First-principles data

crystal & system & theory & remark & result \\
\hline
interstitial molecular N2 in amorphous InGaZnO4 quenched at 270 K/ps & at a site beside a void where it rests at charge 0 as an N2 molecule, with N bonded to no metal, and N bonded to no metal, Fermi level at the conduction band minimum, against N2 gas & DFT (r2SCAN) & a learned potential made the glass; not checked against measurements; without dispersion; one site in one model & formation energy in charge state 0 -0.05 eV \\
hydroxylated α-quartz SiO2(0001) (9.7 geminal OH/nm²) & surface O atom (bonded to H and Si, and to B of the adsorbate; donating an H bond to O; 0.1 Å below the adsorbate-free surface's top heavy atom) beside intact adsorbed BF3, coverage 0.70 per nm² & HSE06 ΔSCF on r2SCAN+rVV10 geometries & its lab check passed, but had no case like this & O 1s core-electron binding energy (CEBE) from the adsorbate-free substrate's vacuum level on a scale anchored to one measured line 539.49 eV; O 1s binding energy shift relative to the substrate peak 1.51 eV \\